DFT results

* CaSn2 (space group R-3m), substitutional cadmium on the tin site (CdSn) (6-fold site), substituted fraction x = 1/16: rev-vdW-DF2 substitutional energy 0.3 eV